DFT results

tetragonal Fe1 N6 P3 [#96] | r²SCAN+rVV10 | maximum atomic magnetic moment μ$_{max}$: 3.58 μ_B | volume magnetization μ$_{0M}$: 0.00 T | E(lowest non-FM order) − E(FM): -47 meV per magnetic atom
MoReOs6 [P-6m2], (10-10) surface | DFT-r2SCAN | specific surface energy: 3.3 J/m^2
trigonal H6 Ir1 Li3 [#162] | DFT-r2SCAN | net magnetic moment μ: 0.0 μ_B/atom
triclinic F2 Nb1 O4 Ta1 [#1] | DFT-r2SCAN | ΔH$_f$: -3.2 eV per atom
Bi3SbTe6 [C2/m] | r²SCAN+rVV10 | density: 7.15 g/cc | energy above the convex hull of competing phases: 2 meV per atom | energy of cohesion: 2.78 eV per atom
Ca4AgO5 [C2/m] | DFT-r2SCAN (remark: the magnetic order is undecided) | maximum atomic magnetic moment μ$_{max}$: 0.41 μ_B | volume magnetization μ$_{0M}$: 0.09 T | E(lowest non-FM order) − E(FM): -4 meV per magnetic atom
trigonal As2 Sn1 Y3 [#164] | DFT-r2SCAN | net magnetic moment μ: 0.0 μ_B/atom
hexagonal Ni3 Si1 V2 [#194] | DFT-r2SCAN | ΔH$_f$: -0.4 eV per atom
monoclinic Ge1 In2 O2 [#12] | DFT-r2SCAN | ΔH$_f$: -1.2 eV per atom
RuTeS [P-3m1] | r²SCAN+rVV10 | ΔH$_f$: -0.2 eV per atom
cubic double perovskite strontium aluminum tantalate | DFT-r2SCAN | average volume per atom: 12 Å³/atom
tetragonal As2 Ba3 Cu4 Mn2 Te4 [#139] | r²SCAN+rVV10 | average volume per atom: 25 Å³/atom